[r2SCAN+rVV10] SrCaSb2As2 (Pm): Sr 4d projected DOS at the Fermi level (states/eV per Sr atom) = 0.17, Ca 3d projected DOS at the Fermi level (states/eV per Ca atom) = 0.15, Sb 5s projected DOS at the Fermi level (states/eV per Sb atom) = 0.027, Sb 5p projected DOS at the Fermi level (states/eV per Sb atom) = 0.29, As 4s projected DOS at the Fermi level (states/eV per As atom) = 0.021, As 4p projected DOS at the Fermi level (states/eV per As atom) = 0.27
[r2SCAN] La2ZrPt3Si4 (P-4m2): ΔH_f = -1.12 eV per atom
[r2SCAN] TiVNi6 (P-6m2): abs(C_Q) for V = 3.95 MHz, highest V NQR frequency = 0.847 MHz
[r2SCAN+rVV10] C11H12CoN2O4 (P-1): single-crystal elastic constant C44 = 6.1 GPa, single-crystal elastic constant C55 = 7.4 GPa, single-crystal elastic constant C66 = 8.7 GPa, single-crystal elastic constant C14 = -1.5 GPa, single-crystal elastic constant C15 = 2.8 GPa, single-crystal elastic constant C16 = -1.2 GPa